Calculated properties

Y$_{7}$Pt$_{2}$Se$_{2}$ (space group Imm2, No. 44)
functional: r2SCAN+SOC
remark: doubtful: it includes the strain energy of another functional's geometry
formation energy: -1.29 eV per atom

ScMo$_{2}$Al$_{2}$In$_{2}$ (space group Imm2, No. 44)
functional: SCAN
remark: doubtful: it includes the strain energy of another functional's geometry
formation energy: -0.22 eV per atom

Cs$_{2}$InCrI$_{3}$Cl$_{3}$ (space group Fmm2, No. 42)
functional: PBEsol
formation energy: -1.26 eV per atom

Ba3P2O2Se6 (space group P-3m1)
functional: HSE06
formation energy: -1.67 eV per atom

LaZnSi (space group P6$_{3}$/mmc, No. 194)
functional: r2SCAN
formation energy: -0.73 eV per atom

Ta$_{5}$W (space group Cmmm, No. 65)
functional: PET-OMat-S (machine-learned potential)
formation energy: -0.03 eV per atom

Y$_{4}$BiTe$_{3}$ (space group I4/mmm, No. 139)
functional: LDA
remark: doubtful: it includes the strain energy of another functional's geometry
formation energy: -1.34 eV per atom

NiPt$_{7}$Cu (space group Imm2, No. 44)
functional: SevenNet-l3i5 (machine-learned potential)
formation energy: -0.04 eV per atom

Ta$_{2}$Mo$_{9}$ (space group P$\bar{1}$, No. 2)
functional: r2SCAN
formation energy: -0.10 eV per atom

La$_{2}$RhSn$_{4}$ (space group Amm2, No. 38)
functional: BEEF-vdW
remark: doubtful: it includes the strain energy of another functional's geometry
formation energy: -0.68 eV per atom

ordered Ga$_{0.8}$Al$_{0.2}$Sb (space group I$\bar{4}$m2, No. 119)
functional: r2SCAN
formation energy: -0.24 eV per atom

scheelite-type CsTcO$_{4}$
functional: SevenNet-l3i5 (machine-learned potential)
formation energy: -1.71 eV per atom

InTe (space group I4/mcm)
functional: MACE-MPA-0 (machine-learned potential)
formation energy: -0.32 eV per atom
experiment: formation enthalpy -17.2 kcal/mol (298 K)

BaNiGa$_{3}$ (space group I4mm, No. 107)
functional: SevenNet-l3i5 (machine-learned potential)
formation energy: -0.43 eV per atom

NbCoTe$_{2}$ (space group Cmce, No. 64), two-dimensional crystal, 1-layer
functional: r2SCAN
remark: doubtful: it includes the strain energy of another functional's geometry
formation energy: -0.34 eV per atom

TiSn2TaS8 (space group P2/m), sheet, 1 layer
functional: HSE06+D3(BJ)
remark: doubtful: it includes the strain energy of another functional's geometry
formation energy: -0.82 eV per atom